{"formula": "Zr3Mn8Ga", "sg": "P3m1", "case": "neutral Zr vacancy (next to 1 Ga, 12 Mn and 3 Zr), 36-atom cell, from the pure elements", "xc": "PET-OMat-S (machine-learned potential)", "formation energy E_f [eV]": 3.53}
{"formula": "Sc4Ir2Rh", "sg": "R-3m", "case": "(0001)-oriented surface, 14.6 Å film", "xc": "optB88-vdW", "WF [eV]": 2.35}